First-principles data

| Formula | Symmetry | Case | Method | Result |
|---|---|---|---|---|
| HgZn3Se4 | Pmn2_1, orthorhombic | mercury-on-zinc antisite (Hg_Zn), 4b lattice site, (x, y, z) = (0.25, 0.34, 0.49), growth limit where this defect forms most easily | r2SCAN+rVV10 with HSE06 band edges | formation energy with Fermi level at valence band top (charge 0) 0.16 eV |
| LaCuTeS | P2_1/c, monoclinic | magnesium atom occupying a copper lattice site (Mg_Cu), defect formation energy minimized over growth conditions | r2SCAN with HSE06 band edges | formation energy with Fermi level at valence band top (charge +1) 0.34 eV; formation energy with Fermi level at valence band top (charge 0) 1.40 eV |
| Ca5Al2Bi6 | Pbam, orthorhombic | (010)-oriented surface, outermost layer Ca, subsurface Bi | r2SCAN+rVV10 | surface energy 0.79 J/m2 |
| ThIrAl | P-62m, hexagonal | (10-10)-oriented surface, outermost layer Th, subsurface Ir | r²SCAN | outer atoms move out from slab middle (Th) -0.16 Å |